Computed values

r²SCAN+U+rVV10 predicts that monoclinic Fe12Si2O21(OH)2 [C2, #5] has a net magnetization of 0.00 μB/atom.
r²SCAN+U+rVV10 gives triclinic Bi2FePdO6 [P1, #1] a net magnetization of 0.00 μB/atom.